Computed values

Calculations on WZn in P2_1/m, No. 11 with optB88-vdW (remark: doubtful: it includes the strain energy of another functional's geometry) yield a formation energy per atom of 0.21 eV per atom.

With HSE06, we obtain for ordered Sc0.5In0.25Ga0.25N in R3m, No. 160 a computed energy gap of 2.12 eV.

With PET-OMAD-S (machine-learned potential), we obtain for PdAlTe4 in C2/m, No. 12 (under biaxial strain of -0.8% in the (001) plane) (remark: without LO-TO splitting) a highest optical phonon frequency at Γ of 261 cm^-1.

With r²SCAN, we obtain for Hf2V3Pt in R-3m, No. 166 (under uniaxial strain of -1.5% in the [0001] direction) an average Poisson strain of 0.531 %.